β-Si3N4(0001) covered with NH2 (6.0 nm⁻²) and NH (6.0 nm⁻²), band of the symmetric N-H stretch of weakly hydrogen-bonded NH2 bonded to Si (2 modes per cell) at the reacting site after the step N-H* + SiPh(OMe)3 → N-SiPh(OMe)2* + MeOH, 1.5 nm² cell
functional: r2SCAN+rVV10
remark: such values missed their lab check in r2SCAN+rVV10; the product may have lower forms
harmonic wavenumber (intensity-weighted mean): 3475 cm-1
harmonic wavenumber with D in place of H: 2512 cm-1